Calculated properties

| Formula | Space group | System | Method | Remark | Result |
|---|---|---|---|---|---|
| InGaAl₃Sb₅ | Cm | +1.6% biaxial strain in the (001) plane, other dimensions held | r²SCAN | - | average nearest-neighbor distance 2.710 Å; min. In–1NN distance 2.824 Å; longest In bond length in the first coordination shell 2.861 Å |
| K2InYI6 | R3 | - | rSCAN | doubtful: it includes the strain energy of another functional's geometry | E_form -1.6 eV atom⁻¹ |
| FeTi2Si2 | P4/mbm | - | SevenNet-0 (machine-learned potential) | - | cell volume per atom 14 Å^3/atom |
| Co₃CuAl₆ | P3m1 | - | r²SCAN | - | cell volume per atom 14 Å^3/atom |